Calculated properties

HfTi₂Fe₃Rh₃Ga₃ (Imm2, #44), fixed HfTi₂Fe₃Co₃Ga₃ cell by r2SCAN → D(E) averaged from about 0.4 eV below to about 0.4 eV above EF 0.199 states/eV per atom
LaYCu₂O₄ (lanthanum yttrium copper oxide) (P3̄m1, #164) by WC → elastic constant C33 237.6 GPa, elastic constant C44 8.74 GPa, polycrystalline Poisson's ratio ν (Hill average) 0.395, speed of sound (longitudinal, polycrystalline) 5.368 km s⁻¹, transverse sound velocity vt of the polycrystalline aggregate 2.233 km s⁻¹, elastic-constant Debye temperature TD 295.0 K
Ti3Ag3Au (Cmmm), -0.8% biaxial strain in the (010) plane by PET-OMat-S (machine-learned potential) → energy difference ΔE with respect to the unstrained lattice 1.173 meV/atom, average of the two in-plane principal stresses (tension taken as positive) -1.335 GPa
Mg2Cu (Fm-3m) by vdW-DF2 → D(E) averaged from about 0.2 eV below to about 0.2 eV above EF 0.464 states/eV per atom, mean carrier speed at the Fermi energy 9.420 10⁵ m/s, relative energy vs. the P3̄m1 polymorph -142.9 meV/atom